Calculated properties

crystal, symmetry, case, method, result
orthorhombic MgYSi, Pnma, -, r2SCAN meta-GGA, magnetic moment 0.16 μB/atom
trigonal CdTlRbBr6, P312, -, r²SCAN+rVV10, V_zz at the Cd nucleus -0.104 ×10²¹ V/m²; electric field gradient asymmetry η at the cadmium nucleus 0.00; V_zz at the Br nucleus 23.4 ×10²¹ V/m²; electric field gradient asymmetry η at the bromine nucleus 0.99; size of the Br NMR quadrupolar coupling C_Q 174 MHz; frequency of the uppermost Br NQR line 101 MHz
Hf4Fe5Al, P4/mmm, -, r2SCAN meta-GGA, V_zz at the Al nucleus -0.28 ×10²¹ V/m²; electric field gradient asymmetry η at the aluminum nucleus 0.00; size of the Al NMR quadrupolar coupling C_Q 0.977 MHz; frequency of the uppermost Al NQR line 0.293 MHz
orthorhombic UAgTlS3, Cmcm, -, r²SCAN+rVV10, m_e*[100] 1.9 m0; b-axis electron effective mass 14 m0; electron effective mass along the c axis 18 m0
hexagonal Al3Ir2La, P6/mmm, -, r2SCAN meta-GGA, V_zz at the La nucleus 29.5 ×10²¹ V/m²; electric field gradient asymmetry η at the lanthanum nucleus 0.00; size of the La NMR quadrupolar coupling C_Q 147 MHz; frequency of the uppermost La NQR line 31.5 MHz; V_zz at the Al nucleus 3.71 ×10²¹ V/m²; electric field gradient asymmetry η at the aluminum nucleus 0.91
tetragonal RhCaGe3, I4mm, -, r2SCAN meta-GGA, single-crystal elastic constant C11 135 GPa; single-crystal elastic constant C12 61.3 GPa; single-crystal elastic constant C13 74.9 GPa; single-crystal elastic constant C33 152 GPa; single-crystal elastic constant C44 31.2 GPa; single-crystal elastic constant C66 32.3 GPa
hexagonal GaNiHf, P-62m, -, r2SCAN meta-GGA, interband part of Im ε(ω) at a photon energy of 3 eV 18; interband part of Im ε(ω) at a photon energy of 5 eV 10
tetragonal GaPd7P2, I4/mmm, -, r2SCAN meta-GGA, V/N 14.9 Å³ per atom
W2Mo5Cr, P2/m, -, r2SCAN meta-GGA, magnitude of the W spin magnetic moment with spin-orbit coupling 0.17 μB
trigonal PtCoSbO6, P-31c, -, r²SCAN+U, μ_Co 2.74 μB; μ_Pt 0.21 μB; μ_O 0.14 μB
triclinic C8H15ClN2O, P-1, -, r²SCAN+rVV10, V/N 8.6 Å³ per atom
NbCuGeSi, P4/nmm, -, r2SCAN meta-GGA, B_0 163 GPa
rhombohedral InZn2Sr4, R-3m, -, r2SCAN meta-GGA, electron occupation of the 3d subshell per zinc atom 10; band center ε_3d − E_F of occupied Zn states -7.35 eV; electron occupation of the 5s subshell per indium atom 1.7; band center ε_5s − E_F of occupied In states -5.15 eV; electron occupation of the 5p subshell per indium atom 3.5; band center ε_5p − E_F of occupied In states -1.14 eV
orthorhombic FeGdSb3, Pbcm, Sb-121 Mossbauer data, r2SCAN meta-GGA, average isomer shift relative to InSb -0.42 mm/s
Pd4PtAu, P4/mmm, -, r2SCAN meta-GGA, net magnetization 0.20 T; spin polarization at E_F -44 %
YRhO3, Cmcm, -, r2SCAN meta-GGA, electron occupation of the 4d subshell per yttrium atom 1.2; occupied Y 4d band center relative to the valence band maximum -4.65 eV; electron occupation of the 4d subshell per rhodium atom 7.3; occupied Rh 4d band center relative to the valence band maximum -2.82 eV; electron occupation of the 2p subshell per oxygen atom 4.9; occupied O 2p band center relative to the valence band maximum -4.27 eV